{"formula": "bare TiN(100) surface", "case": "reaction Ru(EtCp)(NC4H4) → C11H12NRu* + H* (by C-H scission, on the surface's metal atoms; Ru(EtCp)(NC4H4) = (ethylcyclopentadienyl)(pyrrolyl)ruthenium) at a full inhibitor layer of bis(dimethylamino)dimethylsilane (bound by SiMe2(NMe2)2 → SiC4H12N* + C2H6N*; 1.1 per nm²), 1.78 nm² supercell", "xc": "optB88-vdW//r2SCAN+rVV10", "remark": "not checked against measurements", "reaction energy from the separated reactants to the adsorbed products [eV]": 0.42}
{"formula": "chlorinated (-111) surface of monoclinic HfO2 with terminal and bridging Cl coverages of 2.3 and 6.9 nm⁻², respectively", "case": "reaction Ru(tmm)(CO)3 → Ru(tmm)(CO)2* + CO (Ru(tmm)(CO)3 = tricarbonyl(trimethylenemethane)ruthenium), 1.31 nm² supercell", "xc": "optB88-vdW//r2SCAN+rVV10", "remark": "not checked against measurements; includes the strain of a crowded layer", "reaction energy from the separated reactants to the adsorbed products [eV]": 0.73, "reaction energy to the fully separated products, referenced to the separated reactants [eV]": 0.99, "reaction energy for desorption of the gaseous product [eV]": 0.26}
{"formula": "α-cristobalite SiO2(101) with 4.9 Si-H per nm²", "case": "reaction HfCp(NMe2)3 → Hf(C5H5)(NMe2)2* + NMe2* (opening one of the surface's Si-O bonds; HfCp(NMe2)3 = (cyclopentadienyl)tris(dimethylamido)hafnium), 1.63 nm² cell", "xc": "HSE06-D3(BJ)//r2SCAN+rVV10", "remark": "not checked against measurements", "reaction energy from the separated reactants to the adsorbed products [eV]": -0.13}
{"formula": "bare W(110)", "case": "reaction [C4H9S]* + WCl5 → Cl* + [C4H9S]WCl4 at a full inhibitor layer of butanethiol (bound by BuSH → C4H9S* + ½ H2; 6.1 per nm²), 1.48 nm² cell", "xc": "rev-vdW-DF2//r2SCAN+rVV10", "remark": "not checked against measurements", "reaction energy from the separated reactants to the adsorbed products [eV]": 1.16}